According to HSE06 hybrid DFT, HgGa2Se4 (P-42m) has an atomic volume of 26 Å³ per atom.
At the PET-MAD-S 1.6 (machine-learned potential) level, hexagonal Ti4GaAlN2 (P-6m2) shows a compression modulus of 140 GPa.
At the DFT (PBEsol) level, orthorhombic B3NP2 (Imm2) (remark: without LO-TO splitting) shows a highest-frequency Γ mode without LO–TO splitting of 972 cm-1.
At the PET-MAD-S 1.6+D3(BJ) (machine-learned potential) level, monoclinic WMo2S2Se4 (Cm) (+2.4% uniaxial strain along [010]) (remark: without LO-TO splitting) shows a highest-frequency Γ mode without LO–TO splitting of 396 cm-1.
According to DFT (PBEsol), scheelite-type ZrGeO4 has a G_VRH of 92.10 GPa, a Hill-averaged Young's modulus of 242.9 GPa, a stiffness matrix element C11 of 407.2 GPa, a stiffness matrix element C12 of 174.8 GPa, a stiffness matrix element C13 of 136.9 GPa and a stiffness matrix element C33 of 323.6 GPa.
At the DFT (PBEsol) level, MgCd3SeTe3 (R3m) shows a lowest optical phonon frequency at Γ (imaginary shown as negative) of 23.72 cm-1.
According to HSE06 hybrid DFT, orthorhombic Ag3Cu5 (Cmmm) has an atomic volume of 14 Å³ per atom.
According to MACE-MPA-0 (machine-learned potential), hexagonal TaRhCo (P6_3/mmc) has an atomic volume of 14 Å³ per atom.
According to HSE06 hybrid DFT, triclinic LaLu3S4TeSe (P1) has a ρ_calc of 5.696 g/cm^3, an average nearest-neighbor distance ⟨d_NN⟩ of 2.718 Å, a unit-cell edge length a of 6.745 Å, a cell parameter along the b axis of 6.759 Å, a unit-cell edge length c of 7.382 Å and a Lu–neighbour distance averaged over the 6 closest atoms of 2.780 Å.
According to M11-L, hexagonal TiRuSi (P-62m) (on the lattice of TiCoSi) has a calculated bandgap energy of 0.0 eV.
At the DFT (PBEsol) level, KAsF6 (R-3) (+3% uniaxial strain along [0001]) shows a total (electronic + ionic) dielectric constant of 8.
According to MS1, trigonal BaTiWO6 (P312) (remark: doubtful) has a conduction-band effective mass of 2.42 m_0.
At the r²SCAN+D3(BJ)-ATM level, chalcopyrite CuGaSe2 (-0.8% uniaxial strain along [100]) shows a calculated minimum direct energy gap of 0.634 eV. Experiment gives unstrained CuGaSe2 (chalcopyrite, I-42d) a band gap of 1.63 eV (298 K, one of two listed values).
According to DFT (PBEsol), RbMgBi (P4/nmm) (-2.25% biaxial strain in the (110) plane) has an atomic volume of 34 Å³ per atom.
At the DFT (PBEsol) level, CsCl-type TiCo (+2% biaxial strain in the (110) plane) (remark: without LO-TO splitting) shows a highest-frequency Γ mode without LO–TO splitting of 234 cm-1.
At the DFT (PBEsol) level, LaCeIr2Ga6 (Amm2) (-1% biaxial strain in the (001) plane) shows an atomic volume of 19 Å³ per atom.